amorphous HfO2 with 6.7 OH per nm², reaction O-[C4H12NSi]* + MoCl5 → O-MoCl4* + [C4H12NSi]Cl at a full inhibitor layer of bis(dimethylamino)dimethylsilane (bound by SiMe2(NMe2)2 + H* → SiC4H12N* + C2H7N; 1.7 per nm²), less one molecule per cell,, 1.19 nm² cell, gas at 10 Pa
functional: transition-state theory on HSE06-D3(BJ)//r²SCAN+rVV10
remark: not checked against measurements; its electronic state is in doubt; one patch of a glass that a learned potential made; with estimated vibrations
log10 of the net rate per site in s⁻¹ at 250 °C, ignoring competing reactions: 0.1
log10 of the net rate per site in s⁻¹ at 400 °C, ignoring competing reactions: -0.4
log10 of the net rate per site in s⁻¹ at 550 °C, ignoring competing reactions: -0.7

clean TiN (100) facet, tricarbonyl(trimethylenemethane)ruthenium adsorbed on a full inhibitor layer of butanoic acid (bound by nPrCOOH → C4H7O2* + ½ H2; 5.6 per nm²), 1.78 nm² supercell, gas pressure 10 Pa
functional: transition-state theory on r²SCAN+rVV10
remark: not checked against measurements; its electronic state is in doubt; with estimated vibrations
common logarithm of the fraction of sites occupied by the intact molecule at equilibrium at 250 °C, disregarding reactions: -9.9

amorphous SiO2 with 4.1 OH per nm², reaction O-H* + Y(MeCp)3 → O-Y(MeCp)2* + MeCpH (Y(MeCp)3 = tris(methylcyclopentadienyl)yttrium) at a full inhibitor layer of (dimethylamino)trimethylsilane (bound by SiMe3(NMe2) + H* → SiC3H9* + C2H7N; 2.8 per nm²), 1.45 nm² cell, gas at 10 Pa
functional: transition-state theory on HSE06-D3(BJ)//r²SCAN+rVV10
remark: not checked against measurements; a spectator ligand has slipped on or left its metal; one patch of a glass that a learned potential made; the slab has a lower form; with estimated vibrations
E_a(from adsorbed state, 250 °C) in the Arrhenius rate law: 3.33 eV
log10 of the first-order rate constant for reaction of the adsorbed species, in s⁻¹, at 250 °C: -20.4
log10 of the fraction of impinging molecules that react at 250 °C: -31.9